Calculated properties

compound  symmetry  case  theory  result
RuCo<sub>3</sub>Al<sub>4</sub>  No. 123  (110) slab, 4.1 Å film  PBEsol  mean distance to the nearest neighbour 2.448 Å; distance between the film's outermost nuclei 2.249 Å; shortest distance between two atoms 2.433 Å
Mo<sub>3</sub>Ru<sub>3</sub>Co  No. 160  (11-20) slab, 5.4 Å film  PBEsol  mean distance to the nearest neighbour 2.512 Å; distance between the film's outermost nuclei 3.842 Å; shortest distance between two atoms 2.307 Å
Zr<sub>2</sub>CS MAX phase  -  (11-20) slab, 8.5 Å film  PBEsol  mean distance to the nearest neighbour 2.317 Å; distance between the film's outermost nuclei 7.144 Å; shortest distance between two atoms 2.209 Å
ordered Zr<sub>0.5</sub>Ti<sub>0.5</sub>O<sub>2</sub>  No. 26  (110) slab, 7.1 Å film  PBEsol  mean distance to the nearest neighbour 1.869 Å; distance between the film's outermost nuclei 5.850 Å; shortest distance between two atoms 1.782 Å
AuGa<sub>2</sub>  No. 225  (111) slab, 7.0 Å film  PBEsol  mean distance to the nearest neighbour 2.608 Å; distance between the film's outermost nuclei 5.029 Å; shortest distance between two atoms 2.592 Å
Si<sub>2</sub>CGe  No. 160  (11-20) slab, 3.4 Å film  PBE  mean distance to the nearest neighbour 1.944 Å; distance between the film's outermost nuclei 2.954 Å; shortest distance between two atoms 1.781 Å
ordered Ta<sub>0.5</sub>Nb<sub>0.5</sub>C  No. 12  (100) slab, 11.1 Å film  PBE  mean distance to the nearest neighbour 2.179 Å; distance between the film's outermost nuclei 9.567 Å; shortest distance between two atoms 2.092 Å
Ga<sub>2</sub>AlSbAs<sub>2</sub>  No. 156  (11-20) slab, 6.2 Å film  PBEsol  mean distance to the nearest neighbour 2.479 Å; distance between the film's outermost nuclei 4.928 Å; shortest distance between two atoms 2.427 Å
ordered Mg<sub>0.5</sub>Zn<sub>0.5</sub>O  No. 160  (11-20) slab, 4.9 Å film  PBE  mean distance to the nearest neighbour 1.904 Å; distance between the film's outermost nuclei 3.263 Å; shortest distance between two atoms 1.861 Å
B3 AlSb  -  (110) slab, 4.4 Å film  PBEsol  mean distance to the nearest neighbour 2.621 Å; distance between the film's outermost nuclei 2.750 Å; shortest distance between two atoms 2.621 Å
B2NP  R3m  (11-20) surface, 8.6 Å film  LDA  mean distance to the nearest neighbour 1.622 Å; distance between the film's outermost nuclei 8.057 Å; shortest distance between two atoms 1.472 Å
hexagonal LiO  No. 194  (11-20) slab, 7.9 Å film  PBE  mean distance to the nearest neighbour 1.752 Å; distance between the film's outermost nuclei 6.340 Å; shortest distance between two atoms 1.545 Å
Li<sub>2</sub>CaSi  No. 123  (110) slab, 7.5 Å film  PBE  mean distance to the nearest neighbour 2.755 Å; distance between the film's outermost nuclei 5.957 Å; shortest distance between two atoms 2.511 Å
δ′-Ti<sub>2</sub>N  -  (001) slab, 8.8 Å film  PBEsol  mean distance to the nearest neighbour 2.042 Å; distance between the film's outermost nuclei 6.822 Å; shortest distance between two atoms 2.013 Å
CaCd<sub>3</sub>  -  thin film exposing the (111) face, about 13 Å thick, with La for the outermost Ca  PBEsol  mean distance to the nearest neighbour 3.103 Å; height between the outermost atoms 10.96 Å; distance from a replaced site to the nearest atom of the rest of the film 3.250 Å
TaWS<sub>4</sub>  No. 8  nanosheet, 1 layer  PBE+D3(BJ)  mean distance to the nearest neighbour 2.427 Å; height between the outermost atoms 3.143 Å; lattice constant a 3.246 Å; lattice constant b 5.632 Å